First-principles data

harmonic transition-state theory on rev-vdW-DF2 predicts that splitting of chemisorbed Ru(CH2) into a ruthenium adatom and adsorbed CH2 on Ru(0001) (remark: this method missed its lab check on barriers) has a log10 of the forward rate constant in s⁻¹ (200 °C) of 11.4, a log10 of the forward rate constant in s⁻¹ (300 °C) of 11.7, a log10 of the forward rate constant in s⁻¹ (400 °C) of 11.8 and a log10 of the backward rate constant in s⁻¹ (300 °C, per site at unit coverages) of 9.5.
scalar-relativistic r²SCAN gives a two-atom system of uncharged Li and Ca in free space (lowest-energy spin-unrestricted solution found) an expectation value of S² (2.2 Å apart) of 0.98, an expectation value of S² (2.4 Å apart) of 0.99, an expectation value of S² (2.6 Å apart) of 0.78, an expectation value of S² (2.8 Å apart) of 0.78 and an expectation value of S² (3 Å apart) of 0.78.
PBEsol at r²SCAN's lattice gives the oxygen-sulfur pair (O_i–S_C) in 4H-carborundum (4H polytype, charge 0, Cs symmetry, local vibrational mode: the 2nd highest of 2, in a phonon gap) (remark: its lab check passed, but had no case like this; the structure may be metastable in r2SCAN) a harmonic wavenumber of 687 cm-1.
rev-vdW-DF2 gives the band of the Si-Si stretch of SiH2 bonded to two Si (mixed with the motion of the slab's own bonds; Si-Si stretch of SiH2 bonded to Si; one mode per cell) at the reacting site after the step Si2H6(g) → Si2H5* + H* (at the two atoms of one dimer (bare Si and bare Si)) on clean Si(001)-2×1 (2.4 nm² cell) (remark: the product may have lower forms) a mean length of the stretching bonds of 2.352 Å.
ωB97M-V//ωB97X-D3(BJ) gives the gas-phase dissociative ionization e⁻ + SnCl(NH2)2 → Sn(NH2)2⁺ + Cl + 2 e⁻ (remark: not checked against measurements) a thermochemical threshold energy at 0 K of 10.56 eV.
r²SCAN-D4//ωB97X-D3(BJ) predicts that the gas-phase dissociative ionization e⁻ + RuF(CO)4 → RuF(CO)3 + CO⁺ + 2 e⁻ (remark: not checked against measurements) has a thermochemical threshold energy at 0 K of 15.06 eV.
B2GP-PLYP-D3(BJ)//ωB97X-D3(BJ) gives gaseous SnFCl2 (name: dichlorofluorotin) (remark: not checked against measurements) a vertical ionization energy of 10.01 eV, an adiabatic ionization energy of 9.06 eV, a vertical electron affinity of 3.40 eV, an adiabatic electron affinity of 4.15 eV and an anion vertical detachment energy of 4.61 eV.
scalar-relativistic MP2 predicts that an isolated pair of neutral Ti and Se atoms (lowest electronic state found, head-on collision, by centre-of-mass energy) (remark: not checked against measurements) has a distance of closest approach (at 3000 eV) of 0.3773 Å.
LAK + Boltzmann transport with a constant mean free path gives CaCdGe [P-62m] (r2SCAN structure) (remark: not checked against measurements; its Fermi surface is small, so slight doping could change this greatly) a transverse orbital magnetoresistance Δρ/ρ (averaged over three axes, with field times mean free path at 100 T nm) of 8.5 %, a transverse orbital magnetoresistance Δρ/ρ (averaged over three axes, with field times mean free path at 1000 T nm) of 450 %, a longitudinal orbital magnetoresistance Δρ/ρ (averaged over three axes, with field times mean free path at 100 T nm) of 2.6 % and a longitudinal orbital magnetoresistance Δρ/ρ (averaged over three axes, with field times mean free path at 1000 T nm) of 21 %.
r²SCAN+rVV10 gives the etch step (*Ge)3GeH + HF(g) + HF(g) → (*Ge)3GeF + HF(g) + H2(g) (HF replacing H, with a second HF as the proton's relay) on Ge(111), with one H on each top Ge atom (1.25 nm² cell) (remark: not checked against measurements) a co-adsorption energy of both molecules before reaction (negative if bound) of -0.56 eV, a reaction energy (from the separated reactants to the separated products) of -0.40 eV, a reaction energy (from the separated reactants to the adsorbed products, before desorption) of -0.89 eV and a desorption energy of both gaseous products of 0.49 eV.
CCSD(T)//ωB97X-D3(BJ) predicts that the gas-phase ion-pair formation e⁻ + PbBr → Pb⁺ + Br⁻ + e⁻ (remark: not checked against measurements) has a thermochemical threshold energy at 0 K of 6.49 eV.
ωB97X-D3(BJ) predicts that gaseous Re(O)Me⁻ (quartet, anion of: methyloxorhenium) (remark: a ground state's spin is unsure) has a Re-O distance of 1.737 Å, a Re-C distance of 2.101 Å and a C-Re-O angle of 127 degrees.
LAK ΔSCF on r²SCAN geometries gives an O atom (of a hydroxyl; neighbours Zn at 1.93 Å (which has 4 O), Zn at 1.98 Å (4 O); H at 0.980 Å; 0.98 Å from the defect) at interstitial H (charge -1; as a hydroxyl; nearest metals Zn at 2.4 Å, Zn at 2.5 Å, Zn at 2.6 Å, Ga at 2.6 Å and Zn at 3.0 Å) in amorphous In-Ga-Zn-O (In:Ga:Zn = 1:3:6) (remark: a learned potential made the glass; metals trap two of the electrons, and in HSE06 such forms are almost never as stable as charge +1; includes a lasting rearrangement of the glass; without the cell's charged background, about 0.2 eV higher per unit of positive charge) a core-level O 1s binding-energy shift (relative to its element's mean in the defect-free film) of 1.01 eV.
ωB97M-V/C-PCM//B3LYP-D4 gives Ge–H bond cleavage in the germanium cluster model GeH(GeH3)2-H by OH⁻ in aqueous solution (reactants plus 3 explicit H2O, etchant conc. 1 M, direct non-adduct route) (remark: this method missed its lab check; the change with temperature is unreliable; rough, as its top isn't a saddle; ωB97M-V's barriers for Ge and SiGe are far above those from measured etch rates) a log10 of the Eyring rate per bond in s⁻¹ (80 °C, 1 mol/L of etchant) of -8.2.
r²SCAN+rVV10 predicts that the perovskite polymorph of NaNbO3 (stress-free, space group Cc, pseudocubic axes a ≤ b ≤ c) (remark: not checked against measurements; functionals give different space groups; the cell is polar, so this may be a frozen ferroelectric's response) has an ionic polarization from formal charges of 39.4 μC/cm².
DFT-LDA predicts that Sc-doped wurtzite GaN with Sc on 16.7% of cation sites (zero external stress, random alloy modelled by one Ga40Sc8N48 SQS) (remark: the same calculation in r2SCAN+rVV10 missed its lab check) has an optical permittivity perpendicular to c of 5.92 and an optical permittivity along c of 6.10.
RPBE//rev-vdW-DF2 predicts that the reaction Cu(hfac)(cod)* → Cu(CF3C(O)CC(CF3)O)(cod)* + H* on Cu(111) (cod: 1,5-cyclooctadiene, hfac: hexafluoroacetylacetonate) (remark: this method puts whole depositions too far uphill) has a reaction energy (each species adsorbed separately) of 1.01 eV.
HSE06 hybrid DFT gives a boron dopant on a nitrogen site in beta-trisilicon tetranitride (2c Wyckoff site, 3 Si neighbors, mean distance 1.73 Å) an emission width at 300 K (hole capture at charge -1) of 0.70 eV.
HSE06 + a hydrogenic model with r²SCAN's band mass predicts that an interstitial zinc atom in β-gallium sesquioxide [C2/m] (remark: a lower state may be missing; the host's gap may be too narrow; this method missed its lab check) has a transition level above valence band (+2/+1) of 4.10 eV, a transition level below conduction band (+2/+1) of 0.12 eV, a transition level above valence band (+1/0) of 4.19 eV and a transition level below conduction band (+1/0) of 0.03 eV.
B3LYP-D4/C-PCM gives the second transition state in the aqueous cleavage of the Si-O bond of Si(CH3)2F-OSiH3 (a cluster model of a low-k organosilicate) by acid hydrolysis with H3O⁺ (3 further explicit waters, etchant at 1 mol/L, associative path; at this point: Si-O breaks) (remark: a structure keeps a stray imaginary mode) a Si-O distance (bond to the leaving group) of 2.306 Å and a magnitude of the imaginary frequency of 87 cm-1.
detailed balance with unit sticking on optB88-vdW//rev-vdW-DF2 predicts that the Si-terminated TiSi(210) slab with C2H4 adsorbed (bulk axes b < c < a) (remark: the same calculation in rev-vdW-DF2 missed its lab check on binding energies) has a log10 of the desorption rate constant in s⁻¹ (200 °C) of 9.2, a log10 of the desorption rate constant in s⁻¹ (300 °C) of 10.5 and a log10 of the desorption rate constant in s⁻¹ (400 °C) of 11.4.
ωB97M-V/SMD//B3LYP-D4 with no outer waters predicts that [Hf(OH)6]²⁻(aq) (singlet state, octahedral geometry) has an intrinsic atomic orbital charge on Hf of 1.63 e, a mean intrinsic atomic orbital charge per hydroxide ligand of -0.60 e and an intrinsic atomic orbital charge on the most positive H of 0.374 e.
HISS + one-dimensional multiphonon theory with HSE06 coupling gives a gallium dopant on a silicon site in quartz (silicon(IV) oxide) [P3221] (net magnetization 1 μB (q = 0), 0 μB (q = -1)) (remark: the carrier changes its orbital on the way; from an extrapolated curve; other routes probably dominate; near or past the s-wave limit, so it only shows fast capture; such values missed their lab check badly, and real capture can be far faster) a direct multiphonon capture cross-section at 300 K (hole capture at charge -1) of 4.6e-13 cm².
CCSD(T)//ωB97X-D3(BJ) predicts that the gas-phase dissociation OsOF3 → OsOF2 + F (remark: not checked against measurements; some of this molecule's thresholds have a large triples correction) has a bond dissociation energy at 0 K of 3.51 eV.